Simulation summary

According to r²SCAN+rVV10, atomic F adsorbed on amorphous SiO2 with 2.1 OSiMe3 and 2.1 OH per nm² (surface coverage 0.69 /nm²) (remark: one small patch, and a learned potential made the glass; the surface is metastable, as it has a lower form; at best metastable, as a reacted form is lower in r2SCAN+rVV10; a bond of the surface opens) has a shortest F_ads–Si_surf bond distance of 1.58 Å.

At the rev-vdW-DF2 level, atomic F adsorbed on bare CoSi2(111), ending in a Si-Co-Si trilayer (surface coverage 0.91 /nm²) shows a shortest F_ads–Si_surf bond distance of 1.63 Å.